First-principles data

r²SCAN run on VHfCN in I-4m2, No. 119 finished: ρ = 10.00 g/cm³, average nearest-neighbour interatomic distance = 2.135 Å, cell parameter a = 4.387 Å, lattice parameter c = 8.813 Å, mean bond length between the V site and its 6 nearest neighbours = 2.201 Å